First-principles data

* A15 PtNb3 [Pm-3n, #223], r2SCAN-relaxed structure: LAK (remark: the lattice has imaginary phonons at 295 K in one or more functionals) resistivity–mean free path product, constant-λ approximation 13.4 ×10⁻¹⁶ Ω m²
* Re2C [P6_3/mmc, #194]: TASK (remark: not checked against measurements) ρλ along the a axis at constant λ 16.1 ×10⁻¹⁶ Ω m², resistivity–mean free path product for transport along c, constant-λ approximation 6.72 ×10⁻¹⁶ Ω m², directionally averaged resistivity–mean free path product, constant-λ approximation 11.0 ×10⁻¹⁶ Ω m²